Within PET-OMat-S (machine-learned potential), AgAu3In in P-1 is found to have a bulk modulus B0 of 87 GPa.

Within DFT (r2SCAN), tetragonal Al1 Mo6 Si1 in P4/mmm is found to have a cell parameter a of 3.840 angstrom, a unit cell dimension c of 8.208 angstrom, a mass per unit volume of 8.655 g/cm^3 and a mean nearest-neighbour (NN) spacing of 2.715 angstrom.